the scandium iridium oxide Sc3IrO (#63) was studied in r2SCAN, where its volumetric mass density equals 7.07 g cm⁻³, its ΔE vs. competing phases equals 40 meV/atom, its energy of cohesion equals 6.19 eV per atom and its electronic DOS g(E_F) equals 0.68 per eV per atom.

As2CaO6 (#162) was studied in r2SCAN, quasi-harmonic to first order, where its average linear CTE at 300 K (r2SCAN) equals 6.3 ppm/°C, its average linear thermal expansion coefficient from 300 to 1000 K calculated with r2SCAN equals 7.9 ppm/°C, its thermodynamic Gruneisen parameter γ_th at T = 300 K from the r2SCAN meta-GGA equals 0.90, its (∂P/∂T)_V at 300 K (r2SCAN) equals 2.23 MPa/K, its α_a (300 K, r2SCAN) equals 5.4 ppm/°C and its linear thermal expansion coefficient along the b axis at 300 K (r2SCAN) equals 5.4 ppm/°C.

Within r2SCAN+U, the calcium copper oxide CaCuO2 (#65) is found to have a computed lowest direct bandgap of 1.78 eV.

IrSbTe (#198) was studied in r2SCAN, where its average volume per atom equals 22.3 Å^3/atom.